Simulation summary

Task: estimate the r2SCAN-D4//ωB97X-D3(BJ) result for an intermediate formed when AlF3 undergoes gas-phase ligand exchange with AlCl3 to yield AlClF2 and AlCl2F (on the singlet surface, new bonds made with the old ones still present) (remark: not checked against measurements).
Answer: enthalpy relative to the separated reactants at 298 K -175.2 kJ/mol

Task: estimate the PBE0-D3(BJ)//ωB97X-D3(BJ) result for the reactant complex of the gas-phase reaction MoF6 + cyclo[NHSiH2NHSiH2] → Mo(cyclo[NSiH2NHSiH2])F5 + HF (singlet; second reactant: a molecular model of a silazane ring of two Si; surface modeled: silicon nitride) (remark: not checked against measurements; a structure keeps a stray imaginary mode).
Answer: enthalpy relative to the separated reactants at 298 K -30.8 kJ/mol

Task: estimate the r2SCAN-D4//ωB97X-D3(BJ) result for the SiCl3(CH2CHCH3)···Si(OH)(OSiH3)3 product complex formed from SiCl3(CH2CH2CH3) and Si(O)(OSiH3)3 in the gas phase (doublet; second reactant: a molecular model of a non-bridging oxygen, which is an Si-O radical; surface modeled: silica) (remark: not checked against measurements).
Answer: enthalpy relative to the separated reactants at 298 K -136.4 kJ/mol

Q: What does ωB97M-V//ωB97X-D3(BJ) give for the entrance-channel complex for Mo(CO)5(g) + SiH3OH(g) → MoH(OSiH3)(CO)5(g) (singlet; second reactant: a molecular model of a lone silanol, in its smallest model; surface modeled: silica) (remark: not checked against measurements)?
A: The enthalpy relative to the separated reactants at 298 K is -76.0 kJ/mol.

Task: estimate the PW6B95-D3(BJ)//ωB97X-D3(BJ) result for the reactant complex (RC) for WCl5 + SiH(OSiH3)3 → WHCl4 + SiCl(OSiH3)3 in the gas phase (doublet; second reactant: a molecular model of a hydride; surface modeled: silica) (remark: not checked against measurements; strong spin-orbit coupling is left out).
Answer: enthalpy relative to the separated reactants at 298 K -59.4 kJ/mol

Q: What does r2SCAN-D4//ωB97X-D3(BJ) give for the reactant complex of the gas-phase reaction Mo(N(CH3)2)4 + HOSiH2OSiH2OH → Mo(OSiH2OSiH2OH)(N(CH3)2)3 + HN(CH3)2 (singlet; second reactant: a molecular model of a pair of neighbouring silanols; surface modeled: silica) (remark: not checked against measurements)?
A: The enthalpy relative to the separated reactants at 298 K is -63.5 kJ/mol.

Task: estimate the ωB97M-V//ωB97X-D3(BJ) result for an intermediate of the gas-phase ligand exchange MoF5 + Al(CH3)3 → Mo(CH3)F4 + Al(CH3)2F (doublet, with both the old and the new bonds, off the path) (remark: not checked against measurements).
Answer: enthalpy relative to the separated reactants at 298 K -142.7 kJ/mol

Task: estimate the r2SCAN-D4//ωB97X-D3(BJ) result for the reactant complex of the gas-phase reaction Ru(C2H5)Cp(CO)2 + Si(OH)(OSiH3)3 → RuCp(OH)(CO)2 + Si(OSiH3)3(CH2CH3) (singlet; second reactant: a molecular model of a lone silanol; surface modeled: silica) (remark: not checked against measurements).
Answer: enthalpy relative to the separated reactants at 298 K -28.7 kJ/mol

Task: estimate the PW6B95-D3(BJ)//ωB97X-D3(BJ) result for the product complex of the gas-phase ligand exchange MoO2Cl2 + Al(CH3)3 → MoO2(CH3)Cl + Al(CH3)2Cl (singlet) (remark: not checked against measurements).
Answer: enthalpy relative to the separated reactants at 298 K -150.4 kJ/mol

Q: What does PW6B95-D3(BJ)//ωB97X-D3(BJ) give for the reactant complex of the gas-phase oxidative addition Ir(acac)(cod) + HI → IrH(acac)(cod)I (singlet; acac: acetylacetonate, cod: 1,5-cyclooctadiene) (remark: not checked against measurements)?
A: The enthalpy relative to the separated reactants at 298 K is -49.2 kJ/mol.

Q: What does PW6B95-D3(BJ)//ωB97X-D3(BJ) give for the pre-abstraction complex for CrO2Cl2 + H → CrO2Cl + HCl (gas phase) (2S+1 = 2) (remark: not checked against measurements)?
A: The enthalpy relative to the separated reactants at 298 K is -0.5 kJ/mol.

Q: What does ωB97M-V//ωB97X-D3(BJ) give for the product complex of the gas-phase ligand exchange RhCp(CO)2 + AlH3 → RhH(CO)2 + AlH2Cp (singlet) (remark: not checked against measurements)?
A: The enthalpy relative to the separated reactants at 298 K is -102.8 kJ/mol.

Q: What does PW6B95-D3(BJ)//ωB97X-D3(BJ) give for the reactant complex of the gas-phase reaction Ru(C2H5)Cp(CO) + C6H5OH → RuH(OC6H5)(C2H5)Cp(CO) (singlet; second reactant: a molecular model of a phenolic hydroxyl; surface modeled: an oxidised carbon mask, or a resist) (remark: not checked against measurements)?
A: The enthalpy relative to the separated reactants at 298 K is -31.8 kJ/mol.

Q: What does PBE0-D3(BJ)//ωB97X-D3(BJ) give for an intermediate of the gas-phase reaction Al(CH3CH(CH3)O)(CH3)2 + cyclo[OSiH2OSiH2OSiH2OSiH2] → Al(OSiH2OSiH2OSiH2OSiH2OCH(CH3)2)(CH3)2 (singlet, with both the old and the new bonds; second reactant: a molecular model of a siloxane ring of four Si; surface modeled: silica) (remark: not checked against measurements)?
A: The enthalpy relative to the separated reactants at 298 K is -99.0 kJ/mol.